When Cs<sub>3</sub>Zn<sub>2</sub>InBi<sub>3</sub> in Pmmn, orthorhombic is calculated with r2SCAN+rVV10, the formation energy per atom is -0.38 eV per atom.
When Ca<sub>3</sub>As<sub>2</sub>S<sub>6</sub> in P-1, triclinic is calculated with optB86b-vdW, the formation energy per atom is -1.22 eV per atom.
When ScMgPd<sub>2</sub> in Fm-3m, cubic is calculated with DFT-r2SCAN, the formation energy per atom is -0.83 eV per atom.
When Cs2AgLaCl6 in Fm-3m is calculated with r2SCAN+rVV10, the formation energy per atom is -2.22 eV per atom.
We ran DFT-r2SCAN on scheelite-type LuVO4 in I41/a and found that its formation energy per atom is -3.23 eV per atom.
We ran DFT-r2SCAN on Co2MnSb in Cmcm and found that its formation energy per atom is -0.08 eV per atom.
We ran DFT-HSE06 on cubic KBiO<sub>3</sub> in Pn-3, cubic and found that its formation energy per atom is -1.09 eV per atom.
We ran DFT-HSE06 on LaScSe3 in Pnma and found that its formation energy per atom is -2.13 eV per atom.
When CaWO<sub>4</sub> in Pbcn, orthorhombic is calculated with DFT-r2SCAN, the formation energy per atom is -2.84 eV per atom. Experimentally, CaWO4 (tetragonal, I41/a) has a formation enthalpy of -1641 kJ/mol.
When CuAlSi2As4 in P-42m is calculated with r2SCAN+rVV10, the formation energy per atom is -0.20 eV per atom.
When Mo<sub>3</sub>Co<sub>2</sub>Si<sub>3</sub> in Cmcm, orthorhombic is calculated with DFT-r2SCAN, the formation energy per atom is -0.34 eV per atom.
When AlTe<sub>2</sub> in P-3m1, trigonal is calculated with rev-vdW-DF2, the formation energy per atom is -0.25 eV per atom.
When NaGdCoWO<sub>6</sub> in P2<sub>1</sub>, monoclinic is calculated with DFT-HSE06, the formation energy per atom is -2.42 eV per atom.
We ran DFT-r2SCAN on Ni13In9 in P-3m1 and found that its formation energy per atom is -0.12 eV per atom.
We ran DFT-r2SCAN on Zr<sub>3</sub>Si<sub>2</sub>As<sub>4</sub> in Pmmn, orthorhombic and found that its formation energy per atom is -0.88 eV per atom.
We ran DFT-HSE06 on Ca<sub>2</sub>LaGa<sub>2</sub>ZrSi<sub>2</sub>BO<sub>14</sub> in C2, monoclinic and found that its formation energy per atom is -2.91 eV per atom.